Substitutional palladium on the hafnium site in monoclinic hafnium oxide in P2<sub>1</sub>/c was studied in DD-RSH-CAM, where its r<sub>min</sub>(Pd–O), charge state q = -3 equals 2.09 Å, its off-centre displacement of the Pd atom at charge -3 equals 0.70 Å, its r<sub>min</sub>(Pd–O), charge state q = -4 equals 1.95 Å and its off-centre displacement of the Pd atom at charge -4 equals 1.25 Å.
Within hybrid DFT (HSE06), a palladium interstitial in polar orthorhombic zirconia is found to have a r<sub>min</sub>(Pd–O), charge state q = +4 of 1.94 Å, a r<sub>min</sub>(Pd–O), charge state q = +2 of 1.95 Å, a r<sub>min</sub>(Pd–O), charge state q = +1 of 2.04 Å and a r<sub>min</sub>(Pd–O), charge state q = 0 of 2.15 Å.
Substitutional palladium on the lanthanum site in hexagonal lanthanum oxide was studied in hybrid DFT (HSE06), where its r<sub>min</sub>(Pd–O), charge state q = +3 equals 1.90 Å, its off-centre displacement of the Pd atom at charge +3 equals 1.03 Å, its r<sub>min</sub>(Pd–O), charge state q = +2 equals 1.96 Å, its off-centre displacement of the Pd atom at charge +2 equals 0.85 Å, its r<sub>min</sub>(Pd–O), charge state q = +1 equals 2.08 Å and its off-centre displacement of the Pd atom at charge +1 equals 0.30 Å.
Within DFT (r2SCAN), Pd on Cu's site in Cu2O in Pn-3m is found to have a r<sub>min</sub>(Pd–O), charge state q = +1 of 2.02 Å, an off-centre displacement of the Pd atom at charge +1 of 0.00 Å, a r<sub>min</sub>(Pd–O), charge state q = 0 of 2.05 Å, an off-centre displacement of the Pd atom at charge 0 of 0.00 Å, a r<sub>min</sub>(Pd–O), charge state q = -1 of 2.07 Å and an off-centre displacement of the Pd atom at charge -1 of 0.01 Å.